MoOCl3 on Mo(110) with 10.7 preadsorbed Si atoms per nm², 1.12 nm² surface supercell / rev-vdW-DF2 (remark: this method missed its lab check on clean surfaces; the surface itself rearranges) / adsorption energy, with more negative values meaning stronger binding -2.39 eV
Zr(NMe2)4 adsorbed on bare GaAs(110), molecular adsorption, coverage 0.74 nm⁻² / HSE06-D3//r²SCAN+rVV10 (remark: the same calculation in r2SCAN+rVV10 missed its lab check) / E_ad (negative values indicate attraction to the surface) -2.41 eV
EtCpH on Rh(100), EtCpH: 1-ethylcyclopentadiene / optB88-vdW//rev-vdW-DF2 (remark: the same calculation in rev-vdW-DF2 missed its lab check) / adsorption energy, with more negative values meaning stronger binding -2.60 eV / formation energy relative to CH4(g) and H2(g) 4.48 eV
Si2H6 on Ir(211) with 1.6 hfac nm⁻² preadsorbed, 1.82 nm² cell, hfac: hexafluoroacetylacetonate / rev-vdW-DF2 (remark: this method missed its lab check on clean surfaces; it may split as it lands) / adsorption energy, with more negative values meaning stronger binding -0.43 eV
Si2Cl6 adsorbed on Br-precovered (5.9 nm⁻²) Si-terminated Mo3Si(110), 1.35 nm² surface supercell / optB88-vdW//rev-vdW-DF2 (remark: the same calculation in rev-vdW-DF2 missed its lab check on clean surfaces) / adsorption energy, with more negative values meaning stronger binding -0.59 eV
H2 adsorbed on Al-terminated D023-ZrAl3(110) / optB88-vdW//rev-vdW-DF2 (remark: the same calculation in rev-vdW-DF2 missed its lab check) / adsorption energy, with more negative values meaning stronger binding -0.07 eV
tetrakis(dimethylamido)hafnium adsorbed on bare Nb(110), molecular adsorption, coverage 0.81 nm⁻² / vdW-DF2 (remark: the same calculation in r2SCAN+rVV10 missed its lab check) / E_ad (negative values indicate attraction to the surface) -1.56 eV
AlEt3 adsorbed on chlorinated monoclinic HfO2(-111), with 2.3 terminal Cl and 6.9 bridging Cl per nm², molecular adsorption, coverage 0.76 nm⁻² / RPBE-D3//r²SCAN+rVV10 (remark: not checked against measurements; counts from the monomer, though the vapour can be largely dimers) / E_ad (negative values indicate attraction to the surface) -0.74 eV